SevenNet-0 (machine-learned potential) predicts that rhombohedral MgGa2HfO6 (magnesium gallium hafnium oxide) [#146] has an elastic constant C44 of 57.67 GPa, a Poisson's ratio (Hill average) of 0.320, a longitudinal speed of sound in a polycrystal of 6.072 km/s, a transverse speed of sound in a polycrystal of 3.121 km/s and an elastic Debye temperature of 469.8 K.
MACE-MPA-0 (machine-learned potential) predicts that rhombohedral intermetallic CoCu6 [#166] has an elastic constant C44 of 42.30 GPa, a Poisson's ratio (Hill average) of 0.333, a longitudinal speed of sound in a polycrystal of 4.813 km/s, a transverse speed of sound in a polycrystal of 2.408 km/s and an elastic Debye temperature of 352.7 K.
SevenNet-l3i5 (machine-learned potential) predicts that ZnGeO3 [R32] (on the lattice of NiGeO3) has an elastic constant C44 of 69.01 GPa, a Poisson's ratio (Hill average) of 0.354, a longitudinal speed of sound in a polycrystal of 6.992 km/s, a transverse speed of sound in a polycrystal of 3.321 km/s and an elastic Debye temperature of 518.6 K.
PET-OMAD-S (machine-learned potential) gives tetragonal intermetallic Zr2Pt2GaBi [#122] an elastic constant C44 of 65.90 GPa, a Poisson's ratio (Hill average) of 0.309, a longitudinal speed of sound in a polycrystal of 4.357 km/s, a transverse speed of sound in a polycrystal of 2.293 km/s and an elastic Debye temperature of 277.0 K.
DFT (r2SCAN) predicts that tetragonal intermetallic TlGa2 [#139] has an elastic constant C44 of 0.00 GPa.
PET-OMat-S (machine-learned potential) gives tetragonal intermetallic WRh2Al3 [#123] an elastic constant C44 of 114.8 GPa, a Poisson's ratio (Hill average) of 0.319, a longitudinal speed of sound in a polycrystal of 5.639 km/s, a transverse speed of sound in a polycrystal of 2.907 km/s and an elastic Debye temperature of 400.7 K.
SevenNet-0+D3(BJ) (machine-learned potential) gives SrLi2S2 [I41/amd] an elastic constant C44 of 10.42 GPa, a Poisson's ratio (Hill average) of 0.316, a longitudinal speed of sound in a polycrystal of 5.157 km/s, a transverse speed of sound in a polycrystal of 2.677 km/s and an elastic Debye temperature of 319.0 K.
DFT (r2SCAN) predicts that trigonal Hg2CdSeTe2 [#156] has an elastic constant C44 of 11.90 GPa, a Poisson's ratio (Hill average) of 0.357, a longitudinal speed of sound in a polycrystal of 2.952 km/s, a transverse speed of sound in a polycrystal of 1.392 km/s and an elastic Debye temperature of 144.9 K.
MACE-MPA-0 (machine-learned potential) gives tetragonal intermetallic RhPt8 [#139] an elastic constant C44 of 77.04 GPa, a Poisson's ratio (Hill average) of 0.389, a longitudinal speed of sound in a polycrystal of 4.067 km/s, a transverse speed of sound in a polycrystal of 1.735 km/s and an elastic Debye temperature of 234.0 K.
MACE-MPA-0 (machine-learned potential) predicts that Cu5Zn4In [P4/mmm] has an elastic constant C44 of 52.29 GPa and a Poisson's ratio (Hill average) of 0.380.
PET-MAD-S 1.6 (machine-learned potential) predicts that tetragonal intermetallic Pt4Cu3 [#139] (at the lattice parameters of Au4Cu3) (remark: doubtful: it relaxed to a cell whose proportions differ from the given one's by over 8%) has an elastic constant C44 of 59.33 GPa, a Poisson's ratio (Hill average) of 0.335, a longitudinal speed of sound in a polycrystal of 3.432 km/s, a transverse speed of sound in a polycrystal of 1.708 km/s and an elastic Debye temperature of 230.8 K.
PET-MAD-S 1.6 (machine-learned potential) predicts that tetragonal intermetallic V8Cd [#139] has an elastic constant C44 of 41.28 GPa, a Poisson's ratio (Hill average) of 0.362, a longitudinal speed of sound in a polycrystal of 5.499 km/s, a transverse speed of sound in a polycrystal of 2.557 km/s and an elastic Debye temperature of 353.6 K.
PET-OMat-S (machine-learned potential) predicts that rhombohedral SmInTe2 (samarium indium telluride) [#166] has an elastic constant C44 of 25.08 GPa, a Poisson's ratio (Hill average) of 0.225, a longitudinal speed of sound in a polycrystal of 2.935 km/s, a transverse speed of sound in a polycrystal of 1.749 km/s and an elastic Debye temperature of 175.6 K.
MACE-MPA-0 (machine-learned potential) gives Sr3Ta2HfO9 [P-3m1] an elastic constant C44 of 94.36 GPa, a Poisson's ratio (Hill average) of 0.312, a longitudinal speed of sound in a polycrystal of 5.854 km/s, a transverse speed of sound in a polycrystal of 3.062 km/s and an elastic Debye temperature of 426.8 K.
MACE-MPA-0 (machine-learned potential) gives rhombohedral CsHgAs3O6 [#146] an elastic constant C44 of 4.84 GPa, a Poisson's ratio (Hill average) of 0.414, a longitudinal speed of sound in a polycrystal of 2.522 km/s, a transverse speed of sound in a polycrystal of 0.965 km/s and an elastic Debye temperature of 117.2 K.
PET-OMAD-S (machine-learned potential) predicts that trigonal intermetallic Rh2Mg2Sn [#164] has an elastic constant C44 of 34.18 GPa, a Poisson's ratio (Hill average) of 0.322, a longitudinal speed of sound in a polycrystal of 4.740 km/s, a transverse speed of sound in a polycrystal of 2.427 km/s and an elastic Debye temperature of 307.9 K.